First-principles data

When the Zr(Hf)–v(O) center in monoclinic HfO2 (oxygen site having 4 hafnium neighbours, mean distance 2.20 Å, excess of spin-up over spin-down worth 0 μB at charge 0 and 1 μB at charge -1) is calculated with HSE06 (remark: the host also self-traps holes; such values missed their lab check), the PL band width W(0 K) for hole capture by the -1 state is 0.48 eV. When In(SiCl3)Cl2 → InCl2 + SiCl3 (gas phase) is calculated with PBE0-D3(BJ)//ωB97X-D3(BJ) (remark: not checked against measurements), the bond cleavage energy at 0 K is 2.42 eV. We ran RPBE at r²SCAN's lattice on the Si(C)–O(i) center in 4H-SiC in P63mc, no. 186 (4H polytype, charge 0, C1 symmetry, local vibrational mode: the highest of 3 found about its light atoms, an asymmetric Si-O-Si stretch) (remark: the structure changed as it relaxed) and found that its harmonic vibrational frequency is 1151 cm^-1. When an O atom (bonded to 3 In; 2.47 Å from the defect) at interstitial H (charge +1; as a hydroxyl; nearest metals In at 2.5 Å, In at 2.6 Å, In at 2.6 Å, In at 2.9 Å and In at 3.1 Å) in amorphous phase of In-Ga-Zn-O with 10:1:1 cation stoichiometry is calculated with r²SCAN (remark: such values missed their lab check; a learned potential made the glass), the ¹⁷O quadrupolar coupling constant C_Q is 5.10 MHz and the EFG asymmetry parameter η is 0.56. When an O atom (bonded to 4 Zn at 1.98 to 2.00 Å) in amorphous phase of In-Ga-Zn-O with 1:1:4 cation stoichiometry (quenched, defect-free, sample ID 4) is calculated with LAK on r²SCAN geometries (remark: such values missed their lab check; a learned potential made the glass; the sign means little, as η is near 1), the ¹⁷O quadrupolar coupling constant C_Q is 1.73 MHz. We ran scalar-relativistic CCSD(T) on a single gas-phase pair of neutral O and Pd atoms (ΔE = E_pair − ΣE_atom, lowest electronic state identified) (remark: not checked against measurements) and found that its interaction energy at a separation of 1.3 Å is 6.066 eV, its interaction energy at a separation of 1.4 Å is 1.841 eV, its interaction energy at a separation of 1.5 Å is -0.469 eV and its interaction energy at a separation of 1.6 Å is -1.712 eV. When the reaction SiH2Cl2(g) → SiHCl2* + H* (dissociative adsorption) at the two atoms of one dimer (bare Ge and bare Ge) on adsorbate-free Si0.5Ge0.5(001)-(2×1) with its in-plane lattice constrained to that of Si (−2.0%) (2.36 nm² supercell) is calculated with r²SCAN+rVV10 (remark: this method missed its lab check on barriers; one random arrangement of the alloy), the surface reaction barrier from the adsorbed reactant, E_act is 0.55 eV, the apparent activation energy (TS relative to the separated reactants) is 0.14 eV, the ΔE‡_rev is 1.80 eV and the Ea,overall (largest energy increase from any state to a later one) is 0.55 eV. We ran rev-vdW-DF2//r²SCAN+rVV10 on the reaction O(g) → O(surface) on initially bare Cu(110), after adsorbing 2.8 O per nm² (0.72 nm² cell) (remark: r2SCAN+rVV10 missed its lab check; a rebuilt layer, which a real surface needn't reach) and found that its cumulative average reaction energy up to this coverage, starting from zero is -4.90 eV. We ran r²SCAN+rVV10 on perovskite-type SrTiO3 with 2 Y and 1 vacancy, both on the Sr sublattice, per 4 formula units (lowest-energy configuration found, zero stress, space group Pm) (remark: not checked against measurements) and found that its average Y bond length is 2.383 Å, its shortest bond distance involving yttrium is 2.279 Å, its effective number of nearest neighbors around Y is 7.9, its largest yttrium shift from the ideal position is 0.38 Å, its average Sr bond length is 2.602 Å and its shortest bond distance involving strontium is 2.407 Å. We ran r²SCAN on a Ga atom (bonded to 4 O at 1.80 to 1.89 Å) (the higher in coupling of 2 such) in amorphous phase of In-Ga-Zn-O with 4:2:3 cation stoichiometry (quenched, defect-free, sample ID 2) (remark: such values missed their lab check; a learned potential made the glass) and found that its ⁷¹Ga quadrupolar coupling constant C_Q is 16.8 MHz and its EFG asymmetry parameter η is 0.83. When an O atom (bonded to 1 In, 1 Ga and 2 Zn; 3.04 Å from the defect) at an O vacancy holding two H (charge 0; as two H on metals; the missing O was bonded to 2 In and 1 Zn; nearest metals In at 2.0 Å, In at 2.1 Å, Zn at 2.2 Å, Ga at 2.9 Å and Zn at 3.3 Å) in amorphous InGaZnO4 (cooled at 3 K/ps) is calculated with r²SCAN (remark: not checked against measurements; a learned potential made the glass; with the core hole its sign may differ), the initial-state O 1s core-level binding energy shift relative to the O average in the defect-free film is 0.58 eV and the O 1s binding energy shift without final-state effects, relative to the same atom in the absence of the defect is -0.05 eV. When an ordered monolayer of the silanetriol C2H8O3Si (O-H* + R-Si(OH)3 → O-Si(OH)2R* + H2O, R = ethyl) on hydroxylated α-Al2O3(0001), with 15.3 bridging OH per nm² is calculated with optB88-vdW on rev-vdW-DF2 geometries (remark: this kind of calculation missed its lab check; the silanes aren't cross-linked), the packing density with the lower energy per molecule (3.41 vs. 5.11) is 3.41 molecules/nm².